First-principles data

crystal  space group  functional  remark  formation enthalpy [eV/atom]
GaInAs2  R-3m, rhombohedral  HSE06  -  -0.22
Ir2BaAs2  I4/mmm, tetragonal  MS2  doubtful: it includes the strain energy of another functional's geometry  -0.63
Ti2CuAs3  P-4m2, tetragonal  PBEsol  -  -0.61
Cu2AuPd5  I4/mmm, tetragonal  PBEsol  -  -0.06
KLaPbSeTe2  Cmcm, orthorhombic  WC  doubtful: it includes the strain energy of another functional's geometry  -1.05
TaW5Ti2  I4/mmm  SCAN+rVV10  -  -0.03
ZnK3F6  P-1, triclinic  r²SCAN  -  -2.60
SnAuNi2  Fm-3m, cubic  MACE-MPA-0 (machine-learned potential)  -  -0.11
LiNaCs2S2  P-4m2, tetragonal  PBEsol  -  -1.15
AlCsSi  P-6m2, hexagonal  HSE06  doubtful: it includes the strain energy of another functional's geometry  -0.01
ZnCdSe2  Cm, monoclinic  PET-OMAD-S (machine-learned potential)  -  -0.61
Zn3Ag2Sc3  P-62m, hexagonal  TM  doubtful: it includes the strain energy of another functional's geometry  -0.15
NiFrH  Cmcm, orthorhombic  r²SCAN  -  0.11
AlAgB4  Immm, orthorhombic  SevenNet-l3i5 (machine-learned potential)  -  0.34
Ga2AlCd3Ir6  Cmmm, orthorhombic  PET-OMat-S (machine-learned potential)  -  -0.21
VRb3Se4  I-43m, cubic  PET-OMat-S (machine-learned potential)  -  -1.03